First-principles data

We ran optB88-vdW on palladium monogermanide (space group P213) (external pressure of 15 GPa) (remark: without LO-TO splitting) and found that its highest zone-center phonon frequency is 210 cm⁻¹.